Computed values

Q: What does HSE06 give for lithium-site zinc (Zn_Li) in CdLiPSe4 [I-4] (1 out of 5)?
A: The calculated largest energy gap near the Fermi level is 2.537 eV and the calculated occupied-unoccupied gap is 0.000 eV.

Q: What does HSE06 give for a neutral missing beryllium atom (V_Be) in Al2BeTe4 [I-4] (35-atom supercell)?
A: The calculated largest energy gap near the Fermi level is 2.137 eV.

Task: estimate the r2SCAN result for niobium-site manganese (Mn_Nb) (7-fold site) in Nb5Te4 [I4/m] (1 out of 15).
Answer: length of lattice vector a 10.24 Å, c-axis lattice parameter 4.088 Å and relative change in mean atomic volume 7.104 %

Q: What does PBEsol give for a (0001) film of Ir (about 13 Å thick, with Pd for the outermost Ir)?
A: The work function Φ is 5.1 eV.

Q: What does r²SCAN+D3(BJ)-ATM give for a neutral missing tin atom (V_Sn) in SnSc2MgN4 [Pmm2] (32-atom supercell) (remark: doubtful: the moment doesn't fit the electron count, so bands are partly filled on this k-mesh)?
A: The net magnetic moment of the simulation cell (spin only) is 3.842 μB and the maximum atom-resolved spin moment is 1.104 μB.

Q: What does HSE06 give for a neutral missing zinc atom (V_Zn) (site 2 of 2) in Zn2Mg2STe3 [Pm] (32-atom supercell) (remark: doubtful)?
A: The net magnetic moment of the simulation cell (spin only) is 2 μB.

Q: What does HISS give for KMnO4 (potassium permanganate) [Pnma]?
A: The calculated energy gap is 4.1 eV.

Task: estimate the SevenNet-0 (machine-learned potential) result for RuSrP [P4/nmm].
Answer: VRH shear modulus G 14.09 GPa, isotropic Young's modulus in the Voigt–Reuss–Hill (VRH) scheme 37.19 GPa, C11 115.9 GPa, C12 56.74 GPa, C13 7.21 GPa and C33 28.39 GPa

Q: What does PBEsol give for vanadium-site titanium (Ti_V) in W2VB2 [P4/mbm] (1 out of 6)?
A: The average DOS within approximately ±0.4 eV of the Fermi level is 0.447 states/eV per atom.

Q: What does PBEsol give for Zn6S3Se2Te [Cm]?
A: The calculated largest energy gap near the Fermi level is 0.998 eV and the calculated occupied-unoccupied gap is 0.998 eV.

Q: What does r²SCAN+D3(BJ) give for Zn3Cu2PtHf3 [P31m]?
A: The average DOS within approximately ±0.4 eV of the Fermi level is 0.647 states/eV per atom.

Task: estimate the vdW-DF3-opt2 result for InZr5 [Cmmm] (remark: doubtful: it includes the strain energy of another functional's geometry).
Answer: formation enthalpy -0.2 eV per atom

Q: What does HSE06+D3(BJ) give for the neutral chlorine self-interstitial (Cl_i) in ZnLiCl3 [C2/m] (30-atom supercell, elemental reference states) (remark: doubtful: it includes the strain energy of another functional's geometry)?
A: The formation energy E_f is 1.1 eV.

Task: estimate the r2SCAN result for neutral antisite strontium on the bismuth sublattice (Sr_Bi) in Bi2PtSr6 [P-62m] (27-atom supercell).
Answer: average outward breathing displacement of the defect's nearest neighbours 0.205 Å and maximum host-atom displacement 0.631 Å

Q: What does r2SCAN give for Au3BaSi [R3m]?
A: The average volume per atom is 23 Å³ per atom.

Q: What does r²SCAN+D3(BJ) give for the (010) surface of Cd2OS [Cm] (7.7 Å film)?
A: The VBM depth below vacuum is 6.0 eV.

Task: estimate the PBEsol result for CeSeF [P4/nmm].
Answer: net spin moment 0.3 μB per atom

Q: What does PBEsol give for neutral interstitial copper (Cu_i) in Ga5InN5As [Cm] (36-atom supercell, elemental reference states)?
A: The formation energy E_f is 2.4 eV.

Q: What does LDA give for a neutral missing fluorine atom (V_F) in AuRbF6 [R-3] (24-atom supercell)?
A: The calculated occupied-unoccupied gap is 0.664 eV.

Task: estimate the PBEsol result for selenium-site sulfur (S_Se) in SnHgCu2SeTe3 [Cm] (1 out of 4).
Answer: substitution energy -0.1 eV

Task: estimate the HSE06 result for a neutral missing iodine atom (Va_I) (next to 1 Mg and 2 V) in a sheet of VMgI4 (36-atom supercell).
Answer: calculated largest energy gap near the Fermi level 1.691 eV, calculated occupied-unoccupied gap 1.570 eV, net magnetic moment of the simulation cell (spin only) 19 μB and maximum atom-resolved spin moment 2.996 μB

Task: estimate the r2SCAN result for Mn2Ge(10-10) [P-62m] (film 5.6 angstroms in thickness).
Answer: average DOS within approximately ±0.2 eV of the Fermi level 0.705 states/eV per atom, spin polarization P close to the Fermi level -35.96 % and maximum atom-resolved spin moment 3.950 μB

Q: What does PBEsol give for SnSeTe(110) [C2/m] (film 3.8 angstroms in thickness)?
A: The E_vac − E_CBM is 4.7 eV.

Task: estimate the r²SCAN+rVV10 result for neutral interstitial lithium (Li_i) in SnGe3S2Se2 [Cm] (32-atom supercell, elemental reference states).
Answer: formation energy E_f -0.2 eV